HSE03+SOC gives Cs2NaZnF6 (Fm-3m, No. 225) (remark: doubtful: the average over energy may be far from the value at the Fermi level itself, and can even change the other way) a density of states N(E) averaged over approximately E_F ± 0.2 eV of 0.873 states/eV per atom.
rev-vdW-DF2 gives InGaAlTe3 (Cm, No. 8) an average volume per atom of 32.5 Å³ per atom.
r²SCAN+D3(BJ) gives C26H10F4S4 (P21/c, No. 14) (at 2 GPa) a maximum first-shell S–neighbour separation r_max of 1.756 Å and a relative volume change of -9.674 %.
LDA gives Sn2STe (P4/mmm) a calculated band gap of 0.00 eV.
r²SCAN+rVV10 gives Co4NiVS8 (R3m, No. 160) (remark: doubtful: it includes the strain energy of another functional's geometry) an E_form of -0.73 eV atom⁻¹.
r²SCAN+rVV10 gives MnIrO4 (P2/m) (+2% biaxial strain in the (100) plane) (remark: doubtful) an average volume per atom of 11.2 Å³ per atom.
SevenNet-l3i5 (machine-learned potential) gives ordered KPbAs0.5P0.5 (R3m, No. 160) a bulk elastic modulus of 19 GPa.
PET-MAD-S 1.6 (machine-learned potential) gives ScTiPbN (P-3m1, No. 164) (remark: without LO-TO splitting) a highest optical phonon frequency at Γ of 474 cm^-1.
PBEsol gives Li7Mn5O12 (P2/m, No. 10) (-2% biaxial strain in the (100) plane) an a of 4.893 Å, a cell length b of 8.264 Å, a c-axis lattice parameter of 4.900 Å, a ρ_calc of 4.545 g/cm^3, a mean nearest-neighbour distance of 1.927 Å and a shortest Mn–neighbor distance in the first coordination shell of 1.873 Å.
PBEsol gives HgBeS2 (R3m, No. 160) an average volume per atom of 19.3 Å³ per atom.
SCAN gives Al6Si5 (R-3c, No. 167) an electron effective mass m* of 0.24 m_0.
r²SCAN+SOC gives Ni2CuSn (Fm-3m) (+2% uniaxial strain along [110]) a density of states N(E) averaged over approximately E_F ± 0.2 eV of 0.541 states/eV per atom, an average electron speed at the Fermi level of 6.142 10⁵ m/s, an energy relative to the unstrained structure of 1.029 meV per atom and a uniaxial stress σ (positive in tension) of 0.612 GPa.
r2SCAN predicts that C12H16Cl2CuN4O8 (P-1) has a max. atomic spin moment m_s of 0.001 μ_B.
EAM (force field) predicts that FeCoPd2 (P3m1, No. 156) has a softest optical mode frequency at q = 0 (negative if unstable) of 68.82 cm^-1.
MS-PBEl predicts that RuCo2GeSi2 (Amm2) has a density of states N(E) averaged over approximately E_F ± 0.2 eV of 0.228 states/eV per atom, a spin polarisation of the electronic states near the Fermi level of 34.40 % and a max. atomic spin moment m_s of 0.963 μ_B.
LDA predicts that MgVI4 (C2/m, No. 12) (spins parallel) has a max. atomic spin moment m_s of 2.667 μ_B.
WC predicts that As2Ir2O7 (Fd-3m, No. 227) has a density of states N(E) averaged over approximately E_F ± 0.4 eV of 0.330 states/eV per atom.
HSE06 predicts that LaAgAsF (P4/nmm, No. 129) has an average volume per atom of 19.1 Å³ per atom.
SevenNet-l3i5 (machine-learned potential) gives ordered Cd0.2Hg0.8Se0.2Te0.8 (Imm2, No. 44) an E_form of -0.24 eV atom⁻¹.
PET-OMAD-S (machine-learned potential) predicts that BAl6P6Sb (R3m, No. 160) has an E_form of -0.32 eV atom⁻¹.
HSE06 gives Sc3Hf2ZrRu3Ir3 (Imm2) (-2.25% biaxial strain in the (010) plane) a calculated band gap of 0.00 eV.
PBEsol predicts that PbCd2S3 (P3m1, No. 156) has an E_form of -0.49 eV atom⁻¹.
HSE06+D3 predicts that SiF4 (C2/c, No. 15) has an electron effective mass m* of 0.64 m_0.
HSE06+D3(BJ) gives α-As2Te3 (+2% uniaxial strain along [001]) a calculated minimum vertical band gap of 0.888 eV. Experimentally, unstrained As2Te3 (C2/m) has a band gap of 1.0 eV (298 K).
r²SCAN+rVV10 gives Pb2GeCl6 (R-3m, No. 166) (remark: without LO-TO splitting) a highest optical phonon frequency at Γ of 216 cm^-1.
SevenNet-0 (machine-learned potential) gives RbKMg2BiSb (Aem2) an E_form of -0.54 eV atom⁻¹.
mBEEF predicts that ZnSnAs2 (Amm2, No. 38) (remark: doubtful: it includes the strain energy of another functional's geometry) has an E_form of -0.18 eV atom⁻¹. As measured, ZnSnAs2 (I-42d) has a formation enthalpy of -58.6 kJ/mol.
r²SCAN+SOC predicts that Pd2Ni3In2 (C2/m, No. 12) has a density of states N(E) averaged over approximately E_F ± 0.2 eV of 0.676 states/eV per atom.
BLYP gives HfSe2 (Pca21) a calculated band gap of 0.93 eV. Measurements on HfSe2 (P-3m1) find a band gap of 1.13 eV (n-type).
HSE06 predicts that ReAu3Cu (C2/c, No. 15) has a magnetic moment of 0.51 μB per atom.
HSE06 predicts that Y2Si2O7 (P21/m) (-0.5% biaxial strain in the (010) plane) has a calculated minimum vertical band gap of 7.218 eV.
r²SCANh gives ordered FrBr0.2Cl0.2I0.6 (P1, No. 1) (Cm order with 42% unlike pairs) a calculated band gap of 4.57 eV.